Calculated properties

Ru(Me-amd)2(CO)2 adsorbed on Ru(10-15) precovered with 5.9 NH per nm², 1.69 nm² cell, Me-amd: N,N'-dimethylacetamidinate by rev-vdW-DF2 (remark: this method missed its lab check on clean surfaces; the layer rearranges into a higher form than its reference, and a lower one may exist; an adsorbed state may be short-lived; the search may have missed a lower arrangement of the layer) => change in E_ads with respect to the pristine surface (positive = less strongly bound) 2.78 eV